## Pt₁₂Ni₁₂Si₂₂BAs (P1), (001) facet, slab: large
DFT-r2SCAN results
r²SCAN adsorption energy of H₂O: -0.64 eV
r²SCAN adsorption energy of NH₃: -1.24 eV
H₂O adsorption energy minus NH₃ adsorption energy with the r2SCAN meta-GGA functional: 0.59 eV

## ReMo₅Si₂ (P4mm), (001) facet, slab: large
DFT-r2SCAN results
r²SCAN adsorption energy of H₂O: -0.52 eV
r²SCAN adsorption energy of NH₃: -1.05 eV
H₂O adsorption energy minus NH₃ adsorption energy with the r2SCAN meta-GGA functional: 0.53 eV

## Mo₁₄W (I4/m), slab: large
DFT-r2SCAN results
r²SCAN adsorption energy of H₂O: -0.67 eV
r²SCAN adsorption energy of NH₃: -1.06 eV
H₂O adsorption energy minus NH₃ adsorption energy with the r2SCAN meta-GGA functional: 0.39 eV

## ReW₇Si₄ (P4mm), (001) facet
DFT-r2SCAN results
r²SCAN adsorption energy of H₂O: -0.52 eV

## CuIr₂B (P6₃/mmc), (0001) facet, slab: large
DFT-r2SCAN results
r²SCAN adsorption energy of H₂O: -0.58 eV
r²SCAN adsorption energy of NH₃: -1.23 eV

## IrB (Cmcm), (010) surface, slab: large
DFT-r2SCAN results
r²SCAN adsorption energy of H₂O: -0.57 eV

## W2P (P4/nmm), (001) surface, slab: large
DFT-r2SCAN results
r²SCAN adsorption energy of H₂O: -0.10 eV
r²SCAN adsorption energy of NH₃: -0.09 eV
H₂O adsorption energy minus NH₃ adsorption energy with the r2SCAN meta-GGA functional: -0.010 eV

## Re₂W₁₀GeSi (Pmma), (001) facet, slab: large
DFT-r2SCAN results
r²SCAN adsorption energy of H₂O: -0.59 eV
r²SCAN adsorption energy of NH₃: -1.11 eV
H₂O adsorption energy minus NH₃ adsorption energy with the r2SCAN meta-GGA functional: 0.53 eV

## Ni₂Co₃ (P4₁32), (110) facet, slab: large
DFT-r2SCAN results
r²SCAN adsorption energy of H₂O: -0.66 eV
r²SCAN adsorption energy of NH₃: -0.99 eV
H₂O adsorption energy minus NH₃ adsorption energy with the r2SCAN meta-GGA functional: 0.34 eV

## rhombohedral MoB₂, (0001) facet, slab: large
DFT-r2SCAN results
r²SCAN adsorption energy of H₂O: -0.62 eV
r²SCAN adsorption energy of NH₃: -0.88 eV
H₂O adsorption energy minus NH₃ adsorption energy with the r2SCAN meta-GGA functional: 0.26 eV

## MoWB₈ (P-6m2), (10-10) facet, slab: large
DFT-r2SCAN results
r²SCAN adsorption energy of H₂O: -1.17 eV
r²SCAN adsorption energy of NH₃: -1.56 eV
H₂O adsorption energy minus NH₃ adsorption energy with the r2SCAN meta-GGA functional: 0.39 eV

## Ir₂Co (P-6m2), (0001) facet, slab: large
DFT-r2SCAN results
r²SCAN adsorption energy of H₂O: -0.47 eV

## Cu₆YO₈Cl (Fm-3m), (111) facet
DFT-r2SCAN results
r²SCAN adsorption energy of H₂O: -0.75 eV
r²SCAN adsorption energy of NH₃: -1.10 eV
H₂O adsorption energy minus NH₃ adsorption energy with the r2SCAN meta-GGA functional: 0.35 eV

## ReMo₆ (C2/m), (001) facet, slab: large
DFT-r2SCAN results
r²SCAN adsorption energy of H₂O: -0.61 eV
r²SCAN adsorption energy of NH₃: -1.11 eV
H₂O adsorption energy minus NH₃ adsorption energy with the r2SCAN meta-GGA functional: 0.49 eV

## ReMo₇W (C2/m), (001) facet, slab: large
DFT-r2SCAN results
r²SCAN adsorption energy of H₂O: -0.60 eV
r²SCAN adsorption energy of NH₃: -1.08 eV
H₂O adsorption energy minus NH₃ adsorption energy with the r2SCAN meta-GGA functional: 0.48 eV

## MoReB4 (P-6m2), (10-10) surface, slab: large
DFT-r2SCAN results
r²SCAN adsorption energy of H₂O: -0.73 eV
r²SCAN adsorption energy of NH₃: -1.33 eV
H₂O adsorption energy minus NH₃ adsorption energy with the r2SCAN meta-GGA functional: 0.60 eV

## Cu15Sb4SiTe20 (I-4), (211) surface, slab: large
DFT-r2SCAN results
r²SCAN adsorption energy of H₂O: -0.51 eV
r²SCAN adsorption energy of NH₃: -0.81 eV
H₂O adsorption energy minus NH₃ adsorption energy with the r2SCAN meta-GGA functional: 0.30 eV

## Ni₉Si₂As (P4/mmm), (113) facet
DFT-r2SCAN results
r²SCAN adsorption energy of H₂O: -0.45 eV
r²SCAN adsorption energy of NH₃: -0.97 eV
H₂O adsorption energy minus NH₃ adsorption energy with the r2SCAN meta-GGA functional: 0.51 eV

## Ni₃Si₅P (Imm2), (010) facet, slab: large
DFT-r2SCAN results
r²SCAN adsorption energy of H₂O: -0.22 eV
r²SCAN adsorption energy of NH₃: -0.69 eV
H₂O adsorption energy minus NH₃ adsorption energy with the r2SCAN meta-GGA functional: 0.47 eV

## SnAuPt₅Ni₂₆Ge₃₀B (Pm), slab: large
DFT-r2SCAN results
r²SCAN adsorption energy of H₂O: -0.53 eV

## Pt₁₆Ni₁₆Ge₆Si₂₄BAs (P1), (001) facet, slab: large
DFT-r2SCAN results
r²SCAN adsorption energy of H₂O: -0.38 eV
r²SCAN adsorption energy of NH₃: -1.10 eV
H₂O adsorption energy minus NH₃ adsorption energy with the r2SCAN meta-GGA functional: 0.71 eV

## IrZn (P-6m2), (0001) surface, slab: large
DFT-r2SCAN results
r²SCAN adsorption energy of H₂O: -0.34 eV

## Ni₂Co (P-3m1), (0001) facet, slab: large
DFT-r2SCAN results
r²SCAN adsorption energy of H₂O: -0.37 eV
r²SCAN adsorption energy of NH₃: -0.70 eV
H₂O adsorption energy minus NH₃ adsorption energy with the r2SCAN meta-GGA functional: 0.33 eV